Simulation summary

## orthorhombic NaPuO3 in Pnma
r²SCAN results
net magnetic moment μ: 0.6 Bohr magnetons per atom

## InMoOF2 in P4/mmm
r2SCAN+U results
electron band mass: 0.38 m₀

## orthorhombic Ca2Co2RhIr2B4 in Fmmm
r²SCAN results
C11: 363 GPa
C12: 97.6 GPa
C13: 117 GPa
C22: 244 GPa
C23: 141 GPa
C33: 352 GPa

## monoclinic SrPd3Zn9 in C2/m
r²SCAN results
Sr 4d partial density of states at the Fermi level per eV per Sr atom: 0.75
Pd 4d partial density of states at the Fermi level per eV per Pd atom: 0.20
Zn 3d partial density of states at the Fermi level per eV per Zn atom: 0.008

## tetragonal CoPt9Al2 in P4/mmm
r²SCAN results
plasma energy ħω_p: 4.82 eV
rms band velocity at the Fermi level: 4.31 ×10⁵ m/s
resistivity–mean free path product (ρλ): 9.85 ×10⁻¹⁶ Ω m²
minimum plasma frequency: 4.21 eV
maximum Drude plasma frequency: 5.10 eV
ρλ product along the best axis: 8.86 ×10⁻¹⁶ Ω m²

## trigonal Cs3PmSb2O6 in P-3m1
r²SCAN results
energy separation ΔE to the next valence band: 0.68 eV

## orthorhombic manganese in Cmcm
r²SCAN results
E_f: 0.1 eV/atom
expt.: Mn (β, P4332): formation enthalpy 2 kJ/mol, or 0.021 eV/atom (298 K)

## orthorhombic Rb3Al2Bi3 in Cmcm
r2SCAN shifted to the HSE06 gap+SOC results
a-axis refractive index at 589 nm: 3.40
refractive index n_b at 589 nm: 3.13
refractive index at 589 nm for light polarized along c: 3.37